Simulation summary

harmonic transition-state theory on RPBE//rev-vdW-DF2 gives cyclopentadienyl formation on Ru(0001) via cyclo[CH(O)CHCHCHCH]* → C5H5* + O* a 200 °C forward rate constant, log10(k/s⁻¹) of 9.1, a 300 °C forward rate constant, log10(k/s⁻¹) of 9.8, a 400 °C forward rate constant, log10(k/s⁻¹) of 10.3 and a base-10 logarithm of the per-site reverse rate constant in s⁻¹ at 300 °C and unit coverages of -3.2.
harmonic transition-state theory on rev-vdW-DF2 gives scission of surface-bound CH2CO into surface-bound CH2 and CO on Rh(211) (remark: this method missed its lab check on barriers) a 200 °C forward rate constant, log10(k/s⁻¹) of 10.7, a 300 °C forward rate constant, log10(k/s⁻¹) of 11.4, a 400 °C forward rate constant, log10(k/s⁻¹) of 11.9, a base-10 logarithm of the per-site reverse rate constant in s⁻¹ at 300 °C and unit coverages of 3.4 and a reactive sticking coefficient at 300 °C (log10) of 0.0.
harmonic transition-state theory on rev-vdW-DF2 gives scission of surface-bound CCHCO into surface-bound CHC and CO on Mo(110) (remark: this method missed its lab check on barriers) a 200 °C forward rate constant, log10(k/s⁻¹) of 6.1, a 300 °C forward rate constant, log10(k/s⁻¹) of 7.4, a 400 °C forward rate constant, log10(k/s⁻¹) of 8.3 and a base-10 logarithm of the per-site reverse rate constant in s⁻¹ at 300 °C and unit coverages of 0.7.
harmonic transition-state theory on r²SCAN+rVV10//rev-vdW-DF2 gives scission of surface-bound CHCHCCCHCHC into surface-bound CCHCHC and CHCHC on Ir(211) (remark: the same calculation in rev-vdW-DF2 missed its lab check on barriers) a 200 °C forward rate constant, log10(k/s⁻¹) of 0.3, a 300 °C forward rate constant, log10(k/s⁻¹) of 2.6, a 400 °C forward rate constant, log10(k/s⁻¹) of 4.2 and a base-10 logarithm of the per-site reverse rate constant in s⁻¹ at 300 °C and unit coverages of -5.3.